DFT results

a search for hops corrected in HSE06 (with a learned potential, which alone relaxed some or all structures) predicts that Rb4SnCl6 (space group R-3c, No. 167) has a Cl vacancy migration barrier along the lowest-energy path (HSE06) of 0.179 eV.
a search for hops corrected in HSE06 (with a learned potential, which alone relaxed some or all structures) predicts that Rb4CaCl6 (space group R-3c, No. 167) has a Cl vacancy migration barrier along the lowest-energy path (HSE06) of 0.368 eV.
a search for hops corrected in HSE06 (with a learned potential, which alone relaxed some or all structures) gives elpasolite CLLC (space group Fm-3m, No. 225) a Cl vacancy migration barrier along the lowest-energy path (HSE06) of 0.434 eV.
a search for hops corrected in HSE06 (with a learned potential, which alone relaxed some or all structures) predicts that Rb2LiTlCl6 (space group Fm-3m, No. 225) has a Cl vacancy migration barrier along the lowest-energy path (HSE06) of 0.409 eV.